{"compound": "HfZrO4", "space_group": "Pc", "system": "La on Hf's site next to interstitial H, polar orthorhombic phase, Hf and Zr in alternate (001) planes, charge -1, spin 1/2, about C1 symmetry, nucleus: Zr with 7 O at 2.07 to 2.30 Å, with the most spin", "method": "DD-PBE0 on HSE06 geometries", "remark": "not checked against measurements; this charge is never the stable one", "quadrupole coupling eQVzz/h of ⁹¹Zr [MHz]": 37.9}